{"formula": "melt-quenched amorphous As15Te33Se26S26", "xc": "r2SCAN+rVV10", "remark": "a learned potential made the glass; this method failed its lab check; its conductivities tend to be low", "thermal conductivity (Allen-Feldman, 100 K) [W m-1 K-1]": 0.129, "thermal conductivity (Allen-Feldman, 150 K) [W m-1 K-1]": 0.134, "thermal conductivity (Allen-Feldman, 200 K) [W m-1 K-1]": 0.136, "thermal conductivity (Allen-Feldman, 250 K) [W m-1 K-1]": 0.137, "thermal conductivity (Allen-Feldman, 400 K) [W m-1 K-1]": 0.139, "thermal conductivity (Allen-Feldman, 500 K) [W m-1 K-1]": 0.139}
{"formula": "melt-quenched amorphous (SnO2)0.765(In2O3)0.167(Al2O3)0.068", "xc": "r2SCAN+rVV10", "remark": "a learned potential made the glass; this method failed its lab check; its conductivities tend to be low", "thermal conductivity (Allen-Feldman, 100 K) [W m-1 K-1]": 0.430, "thermal conductivity (Allen-Feldman, 150 K) [W m-1 K-1]": 0.574, "thermal conductivity (Allen-Feldman, 200 K) [W m-1 K-1]": 0.677, "thermal conductivity (Allen-Feldman, 250 K) [W m-1 K-1]": 0.749, "thermal conductivity (Allen-Feldman, 400 K) [W m-1 K-1]": 0.864, "thermal conductivity (Allen-Feldman, 500 K) [W m-1 K-1]": 0.900}
{"formula": "melt-quenched amorphous (Ta2O5)0.471(BaO)0.529", "xc": "r2SCAN+rVV10", "remark": "a learned potential made the glass; this method failed its lab check; its conductivities tend to be low", "thermal conductivity (Allen-Feldman, 600 K) [W m-1 K-1]": 0.580}
{"formula": "melt-quenched amorphous (Nb2O5)0.312(HfO2)0.611(Ta2O5)0.076", "xc": "r2SCAN+rVV10", "remark": "a learned potential made the glass; this method failed its lab check; its conductivities tend to be low", "thermal conductivity (Allen-Feldman, 600 K) [W m-1 K-1]": 0.906}
{"formula": "melt-quenched amorphous (Nb2O5)0.429(HfO2)0.471(TeO2)0.1", "xc": "r2SCAN+rVV10", "remark": "a learned potential made the glass; this method failed its lab check; its conductivities tend to be low", "thermal conductivity (Allen-Feldman, 600 K) [W m-1 K-1]": 0.893}
{"formula": "amorphous Hf52Ti26Zr22 oxide", "xc": "r2SCAN+rVV10", "remark": "a learned potential made the glass; this method failed its lab check; its conductivities tend to be low", "thermal conductivity (Allen-Feldman, 100 K) [W m-1 K-1]": 0.410, "thermal conductivity (Allen-Feldman, 150 K) [W m-1 K-1]": 0.588, "thermal conductivity (Allen-Feldman, 200 K) [W m-1 K-1]": 0.725, "thermal conductivity (Allen-Feldman, 250 K) [W m-1 K-1]": 0.827, "thermal conductivity (Allen-Feldman, 400 K) [W m-1 K-1]": 0.993, "thermal conductivity (Allen-Feldman, 500 K) [W m-1 K-1]": 1.04}
{"formula": "melt-quenched amorphous (ZnO)0.75(SiO2)0.17(SnO2)0.08", "xc": "r2SCAN+rVV10", "remark": "a learned potential made the glass; this method failed its lab check; its conductivities tend to be low", "thermal conductivity (Allen-Feldman, 600 K) [W m-1 K-1]": 0.787}
{"formula": "melt-quenched amorphous Si77N23 (at.%, 2.402 g/cm3)", "xc": "r2SCAN+rVV10", "remark": "a learned potential made the glass; this method failed its lab check; its conductivities tend to be low", "thermal conductivity (Allen-Feldman, 600 K) [W m-1 K-1]": 0.856}
{"formula": "amorphous Si70Al30 oxynitride with 67% N", "xc": "r2SCAN+rVV10", "remark": "a learned potential made the glass; this method failed its lab check; its conductivities tend to be low", "thermal conductivity (Allen-Feldman, 100 K) [W m-1 K-1]": 0.501, "thermal conductivity (Allen-Feldman, 150 K) [W m-1 K-1]": 0.803, "thermal conductivity (Allen-Feldman, 200 K) [W m-1 K-1]": 1.03, "thermal conductivity (Allen-Feldman, 250 K) [W m-1 K-1]": 1.21, "thermal conductivity (Allen-Feldman, 400 K) [W m-1 K-1]": 1.51, "thermal conductivity (Allen-Feldman, 500 K) [W m-1 K-1]": 1.61}
{"formula": "amorphous Si91Sr9 oxide", "xc": "r2SCAN+rVV10", "remark": "a learned potential made the glass; this method failed its lab check; its conductivities tend to be low", "thermal conductivity (Allen-Feldman, 600 K) [W m-1 K-1]": 1.03}
{"formula": "melt-quenched amorphous As42Te23Se35", "xc": "r2SCAN+rVV10", "remark": "a learned potential made the glass; this method failed its lab check; its conductivities tend to be low", "thermal conductivity (Allen-Feldman, 100 K) [W m-1 K-1]": 0.130, "thermal conductivity (Allen-Feldman, 150 K) [W m-1 K-1]": 0.137, "thermal conductivity (Allen-Feldman, 200 K) [W m-1 K-1]": 0.140, "thermal conductivity (Allen-Feldman, 250 K) [W m-1 K-1]": 0.141, "thermal conductivity (Allen-Feldman, 400 K) [W m-1 K-1]": 0.142, "thermal conductivity (Allen-Feldman, 500 K) [W m-1 K-1]": 0.143}
{"formula": "melt-quenched amorphous La0.5Zr0.5O1.065N0.457", "xc": "r2SCAN+rVV10", "remark": "a learned potential made the glass; this method failed its lab check; its conductivities tend to be low", "thermal conductivity (Allen-Feldman, 100 K) [W m-1 K-1]": 0.411, "thermal conductivity (Allen-Feldman, 150 K) [W m-1 K-1]": 0.555, "thermal conductivity (Allen-Feldman, 200 K) [W m-1 K-1]": 0.654, "thermal conductivity (Allen-Feldman, 250 K) [W m-1 K-1]": 0.721, "thermal conductivity (Allen-Feldman, 400 K) [W m-1 K-1]": 0.822, "thermal conductivity (Allen-Feldman, 500 K) [W m-1 K-1]": 0.851}
{"formula": "melt-quenched amorphous Ge18As32Se31S19", "xc": "r2SCAN+rVV10", "remark": "a learned potential made the glass; this method failed its lab check; its conductivities tend to be low", "thermal conductivity (Allen-Feldman, 100 K) [W m-1 K-1]": 0.142, "thermal conductivity (Allen-Feldman, 150 K) [W m-1 K-1]": 0.152, "thermal conductivity (Allen-Feldman, 200 K) [W m-1 K-1]": 0.156, "thermal conductivity (Allen-Feldman, 250 K) [W m-1 K-1]": 0.158, "thermal conductivity (Allen-Feldman, 400 K) [W m-1 K-1]": 0.161, "thermal conductivity (Allen-Feldman, 500 K) [W m-1 K-1]": 0.161}
{"formula": "melt-quenched amorphous Ge36Sb34Te30", "xc": "r2SCAN+rVV10", "remark": "a learned potential made the glass; this method failed its lab check; its conductivities tend to be low", "thermal conductivity (Allen-Feldman, 100 K) [W m-1 K-1]": 0.158, "thermal conductivity (Allen-Feldman, 150 K) [W m-1 K-1]": 0.165, "thermal conductivity (Allen-Feldman, 200 K) [W m-1 K-1]": 0.168, "thermal conductivity (Allen-Feldman, 250 K) [W m-1 K-1]": 0.169, "thermal conductivity (Allen-Feldman, 400 K) [W m-1 K-1]": 0.171, "thermal conductivity (Allen-Feldman, 500 K) [W m-1 K-1]": 0.171}
{"formula": "melt-quenched amorphous In18As44S38", "xc": "r2SCAN+rVV10", "remark": "a learned potential made the glass; this method failed its lab check; its conductivities tend to be low", "thermal conductivity (Allen-Feldman, 100 K) [W m-1 K-1]": 0.180, "thermal conductivity (Allen-Feldman, 150 K) [W m-1 K-1]": 0.200, "thermal conductivity (Allen-Feldman, 200 K) [W m-1 K-1]": 0.209, "thermal conductivity (Allen-Feldman, 250 K) [W m-1 K-1]": 0.214, "thermal conductivity (Allen-Feldman, 400 K) [W m-1 K-1]": 0.220, "thermal conductivity (Allen-Feldman, 500 K) [W m-1 K-1]": 0.222}
{"formula": "melt-quenched amorphous (TiO2)0.48(ZrO2)0.29(SiO2)0.23", "xc": "r2SCAN+rVV10", "remark": "a learned potential made the glass; this method failed its lab check; its conductivities tend to be low", "thermal conductivity (Allen-Feldman, 100 K) [W m-1 K-1]": 0.447, "thermal conductivity (Allen-Feldman, 150 K) [W m-1 K-1]": 0.635, "thermal conductivity (Allen-Feldman, 200 K) [W m-1 K-1]": 0.770, "thermal conductivity (Allen-Feldman, 250 K) [W m-1 K-1]": 0.869, "thermal conductivity (Allen-Feldman, 400 K) [W m-1 K-1]": 1.04, "thermal conductivity (Allen-Feldman, 500 K) [W m-1 K-1]": 1.09}
{"formula": "melt-quenched amorphous (In2O3)0.835(SiO2)0.165", "xc": "r2SCAN+rVV10", "remark": "a learned potential made the glass; this method failed its lab check; its conductivities tend to be low", "thermal conductivity (Allen-Feldman, 100 K) [W m-1 K-1]": 0.432, "thermal conductivity (Allen-Feldman, 150 K) [W m-1 K-1]": 0.561, "thermal conductivity (Allen-Feldman, 200 K) [W m-1 K-1]": 0.648, "thermal conductivity (Allen-Feldman, 250 K) [W m-1 K-1]": 0.707, "thermal conductivity (Allen-Feldman, 400 K) [W m-1 K-1]": 0.795, "thermal conductivity (Allen-Feldman, 500 K) [W m-1 K-1]": 0.821}
{"formula": "melt-quenched amorphous (Ta2O5)0.29(Al2O3)0.237(HfO2)0.473", "xc": "r2SCAN+rVV10", "remark": "a learned potential made the glass; this method failed its lab check; its conductivities tend to be low", "thermal conductivity (Allen-Feldman, 100 K) [W m-1 K-1]": 0.351, "thermal conductivity (Allen-Feldman, 150 K) [W m-1 K-1]": 0.491, "thermal conductivity (Allen-Feldman, 200 K) [W m-1 K-1]": 0.598, "thermal conductivity (Allen-Feldman, 250 K) [W m-1 K-1]": 0.680, "thermal conductivity (Allen-Feldman, 400 K) [W m-1 K-1]": 0.821, "thermal conductivity (Allen-Feldman, 500 K) [W m-1 K-1]": 0.868}
{"formula": "melt-quenched amorphous (La2O3)0.617(TiO2)0.261(Y2O3)0.122", "xc": "r2SCAN+rVV10", "remark": "a learned potential made the glass; this method failed its lab check; its conductivities tend to be low", "thermal conductivity (Allen-Feldman, 100 K) [W m-1 K-1]": 0.434, "thermal conductivity (Allen-Feldman, 150 K) [W m-1 K-1]": 0.572, "thermal conductivity (Allen-Feldman, 200 K) [W m-1 K-1]": 0.662, "thermal conductivity (Allen-Feldman, 250 K) [W m-1 K-1]": 0.721, "thermal conductivity (Allen-Feldman, 400 K) [W m-1 K-1]": 0.807, "thermal conductivity (Allen-Feldman, 500 K) [W m-1 K-1]": 0.832}
{"formula": "melt-quenched amorphous (Al2O3)0.49(P2O5)0.3(B2O3)0.21", "xc": "r2SCAN+rVV10", "remark": "a learned potential made the glass; this method failed its lab check; its conductivities tend to be low", "thermal conductivity (Allen-Feldman, 100 K) [W m-1 K-1]": 0.405, "thermal conductivity (Allen-Feldman, 150 K) [W m-1 K-1]": 0.563, "thermal conductivity (Allen-Feldman, 200 K) [W m-1 K-1]": 0.678, "thermal conductivity (Allen-Feldman, 250 K) [W m-1 K-1]": 0.762, "thermal conductivity (Allen-Feldman, 400 K) [W m-1 K-1]": 0.912, "thermal conductivity (Allen-Feldman, 500 K) [W m-1 K-1]": 0.966}
{"formula": "amorphous B45N45H10 at 3.070 g/cm³", "xc": "r2SCAN+rVV10", "remark": "a learned potential made the glass; the glass is under strong stress; this method failed its lab check; its conductivities tend to be low", "thermal conductivity (Allen-Feldman, 100 K) [W m-1 K-1]": 0.480, "thermal conductivity (Allen-Feldman, 150 K) [W m-1 K-1]": 0.923, "thermal conductivity (Allen-Feldman, 200 K) [W m-1 K-1]": 1.38, "thermal conductivity (Allen-Feldman, 250 K) [W m-1 K-1]": 1.81, "thermal conductivity (Allen-Feldman, 400 K) [W m-1 K-1]": 2.73, "thermal conductivity (Allen-Feldman, 500 K) [W m-1 K-1]": 3.10}
{"formula": "amorphous Ta85La15 oxide", "xc": "r2SCAN+rVV10", "remark": "a learned potential made the glass; this method failed its lab check; its conductivities tend to be low", "thermal conductivity (Allen-Feldman, 100 K) [W m-1 K-1]": 0.349, "thermal conductivity (Allen-Feldman, 150 K) [W m-1 K-1]": 0.460, "thermal conductivity (Allen-Feldman, 200 K) [W m-1 K-1]": 0.540, "thermal conductivity (Allen-Feldman, 250 K) [W m-1 K-1]": 0.599, "thermal conductivity (Allen-Feldman, 400 K) [W m-1 K-1]": 0.701, "thermal conductivity (Allen-Feldman, 500 K) [W m-1 K-1]": 0.735}
{"formula": "melt-quenched amorphous (In2O3)0.639(SnO2)0.361", "xc": "r2SCAN+rVV10", "remark": "a learned potential made the glass; this method failed its lab check; its conductivities tend to be low", "thermal conductivity (Allen-Feldman, 100 K) [W m-1 K-1]": 0.433, "thermal conductivity (Allen-Feldman, 150 K) [W m-1 K-1]": 0.563, "thermal conductivity (Allen-Feldman, 200 K) [W m-1 K-1]": 0.652, "thermal conductivity (Allen-Feldman, 250 K) [W m-1 K-1]": 0.714, "thermal conductivity (Allen-Feldman, 400 K) [W m-1 K-1]": 0.807, "thermal conductivity (Allen-Feldman, 500 K) [W m-1 K-1]": 0.835}
{"formula": "melt-quenched amorphous (ZrO2)0.66(TiO2)0.34", "xc": "r2SCAN+rVV10", "remark": "a learned potential made the glass; this method failed its lab check; its conductivities tend to be low", "thermal conductivity (Allen-Feldman, 100 K) [W m-1 K-1]": 0.485, "thermal conductivity (Allen-Feldman, 150 K) [W m-1 K-1]": 0.705, "thermal conductivity (Allen-Feldman, 200 K) [W m-1 K-1]": 0.864, "thermal conductivity (Allen-Feldman, 250 K) [W m-1 K-1]": 0.977, "thermal conductivity (Allen-Feldman, 400 K) [W m-1 K-1]": 1.16, "thermal conductivity (Allen-Feldman, 500 K) [W m-1 K-1]": 1.21}
{"formula": "melt-quenched amorphous Si10C90 (at.%, 2.062 g/cm3)", "xc": "r2SCAN+rVV10", "remark": "a learned potential made the glass; this method failed its lab check; its conductivities tend to be low", "thermal conductivity (Allen-Feldman, 100 K) [W m-1 K-1]": 0.434, "thermal conductivity (Allen-Feldman, 150 K) [W m-1 K-1]": 0.733, "thermal conductivity (Allen-Feldman, 200 K) [W m-1 K-1]": 1.00, "thermal conductivity (Allen-Feldman, 250 K) [W m-1 K-1]": 1.23, "thermal conductivity (Allen-Feldman, 400 K) [W m-1 K-1]": 1.68, "thermal conductivity (Allen-Feldman, 500 K) [W m-1 K-1]": 1.86}
{"formula": "melt-quenched amorphous Ge5Te76Se19", "xc": "r2SCAN+rVV10", "remark": "a learned potential made the glass; this method failed its lab check; its conductivities tend to be low", "thermal conductivity (Allen-Feldman, 600 K) [W m-1 K-1]": 0.138}
{"formula": "amorphous Hf65Al27Si8 oxide", "xc": "r2SCAN+rVV10", "remark": "a learned potential made the glass; this method failed its lab check; its conductivities tend to be low", "thermal conductivity (Allen-Feldman, 100 K) [W m-1 K-1]": 0.381, "thermal conductivity (Allen-Feldman, 150 K) [W m-1 K-1]": 0.540, "thermal conductivity (Allen-Feldman, 200 K) [W m-1 K-1]": 0.665, "thermal conductivity (Allen-Feldman, 250 K) [W m-1 K-1]": 0.758, "thermal conductivity (Allen-Feldman, 400 K) [W m-1 K-1]": 0.915, "thermal conductivity (Allen-Feldman, 500 K) [W m-1 K-1]": 0.965}
{"formula": "melt-quenched amorphous Ge9Sb17Te10Se64", "xc": "r2SCAN+rVV10", "remark": "a learned potential made the glass; this method failed its lab check; its conductivities tend to be low", "thermal conductivity (Allen-Feldman, 100 K) [W m-1 K-1]": 0.136, "thermal conductivity (Allen-Feldman, 150 K) [W m-1 K-1]": 0.143, "thermal conductivity (Allen-Feldman, 200 K) [W m-1 K-1]": 0.146, "thermal conductivity (Allen-Feldman, 250 K) [W m-1 K-1]": 0.147, "thermal conductivity (Allen-Feldman, 400 K) [W m-1 K-1]": 0.149, "thermal conductivity (Allen-Feldman, 500 K) [W m-1 K-1]": 0.149}
{"formula": "amorphous Ge50Se38Te12", "xc": "r2SCAN+rVV10", "remark": "a learned potential made the glass; this method failed its lab check; its conductivities tend to be low", "thermal conductivity (Allen-Feldman, 600 K) [W m-1 K-1]": 0.200}
{"formula": "melt-quenched amorphous Al0.58Si0.42O1.286N0.282", "xc": "r2SCAN+rVV10", "remark": "a learned potential made the glass; this method failed its lab check; its conductivities tend to be low", "thermal conductivity (Allen-Feldman, 100 K) [W m-1 K-1]": 0.465, "thermal conductivity (Allen-Feldman, 150 K) [W m-1 K-1]": 0.716, "thermal conductivity (Allen-Feldman, 200 K) [W m-1 K-1]": 0.904, "thermal conductivity (Allen-Feldman, 250 K) [W m-1 K-1]": 1.04, "thermal conductivity (Allen-Feldman, 400 K) [W m-1 K-1]": 1.28, "thermal conductivity (Allen-Feldman, 500 K) [W m-1 K-1]": 1.36}
{"formula": "melt-quenched amorphous Si65N25H10 (at.%, 2.243 g/cm3)", "xc": "r2SCAN+rVV10", "remark": "a learned potential made the glass; this method failed its lab check; its conductivities tend to be low", "thermal conductivity (Allen-Feldman, 100 K) [W m-1 K-1]": 0.376, "thermal conductivity (Allen-Feldman, 150 K) [W m-1 K-1]": 0.521, "thermal conductivity (Allen-Feldman, 200 K) [W m-1 K-1]": 0.610, "thermal conductivity (Allen-Feldman, 250 K) [W m-1 K-1]": 0.666, "thermal conductivity (Allen-Feldman, 400 K) [W m-1 K-1]": 0.747, "thermal conductivity (Allen-Feldman, 500 K) [W m-1 K-1]": 0.770}
{"formula": "melt-quenched amorphous Ge31Sb23Te21Se25", "xc": "r2SCAN+rVV10", "remark": "a learned potential made the glass; this method failed its lab check; its conductivities tend to be low", "thermal conductivity (Allen-Feldman, 600 K) [W m-1 K-1]": 0.170}